First-principles data

[PET-OMAD-S+D3(BJ) (machine-learned potential)] ordered AlSe0.5S0.5 (P-6m2), -0.75% equibiaxial strain in (0001): energy relative to the unstrained cell = 0.896 meV/atom, mean in-plane stress, positive in tension = -0.893 GPa
[Vashishta (force field)] InP, uniaxially strained by +1.5% along [110]: energy relative to the unstrained cell = 1.445 meV/atom, uniaxial stress, positive in tension = 1.217 GPa
[rigid-ion Morse (force field)] TiSiO4 (Cmmm), -2.25% strain along [100], no Poisson relaxation: energy relative to the unstrained cell = 7.276 meV/atom, uniaxial stress, positive in tension = -11.44 GPa
[SevenNet-0 (machine-learned potential)] WMo2N3 (C2/m), uniaxially strained by +1.2% along [001]: energy relative to the unstrained cell = 3.222 meV/atom, uniaxial stress, positive in tension = 8.434 GPa